formula	space group	case	functional	remark	result
rhombohedral Y3Sc4Se8	R-3m, no. 166	-	r²SCAN	-	bulk modulus B0 75 GPa
trigonal Os3PtCu	P-3m1, no. 164	-	r²SCAN	-	formation energy from the elements -0.03 eV per atom
tetragonal KNbN2	I-42d, no. 122	(101) slab	r²SCAN	-	surface energy γ 1.40 J/m^2
trigonal SrGe3Si4	P-3m1, no. 164	-	r²SCAN, with independent particles	-	extinction coefficient k of the film at 365 nm 2.42; n_film(365 nm) 4.29
monoclinic SrTiSiO5	C2/c, no. 15	-	HSE06+D3	-	formation energy from the elements -3.23 eV per atom
orthorhombic Fe3Ni	Cmmm, no. 65	-	r²SCAN	-	mass density 8.18 g/cc; E_compound − E_competing phases 38 meV/atom; E_coh 4.69 eV per atom; DOS at the Fermi level 0.71 per eV per atom
rhombohedral LiGeS2	R-3m, no. 166	-	r²SCAN	-	total magnetic moment per atom 0.00 μ_B/atom
rhombohedral ordered RuGe0.4375Si0.5625	R3, no. 146	-	r²SCAN	-	mass density 9.09 g/cc; E_compound − E_competing phases 14 meV/atom; E_coh 5.79 eV per atom
triclinic SiP4SeCl2	P-1, no. 2	-	HSE	-	calculated Eg 1.16 eV
3R-CuRhO2	-	-	HSE	-	formation energy from the elements -0.82 eV per atom
CuBeSi3	R3m	-	r²SCAN	-	mean atomic volume 15.7 Å^3/atom
Ca10Cr4O17(PO4)2	P1	-	PBEsol+U	-	static relative permittivity 15.2
triclinic Dy4Mg2ZrSiO12	P-1, no. 2	-	r²SCAN	4f levels left out	calculated Eg 5.21 eV
CsSn3BiSb2	Pnma	temperature: 900, bands: hse06, carriers: electrons, doping: 19	phonons at Γ and the response to a field (r²SCAN)	-	zero-frequency dielectric constant ε(0) given to AMSET 15.7; effective PO phonon energy ħω_PO 9 meV
CuMgHg2GaTe5	C2	-	r²SCAN	-	mass density 6.26 g/cc; E_compound − E_competing phases 26 meV/atom; E_coh 2.48 eV per atom
triclinic In2GaAlSiTe4	P1, no. 1	temperature: 600, bands: hse06, carriers: holes, doping: 19	strained cells' stresses (r²SCAN+rVV10)	-	P-wave modulus M as provided to AMSET 64 GPa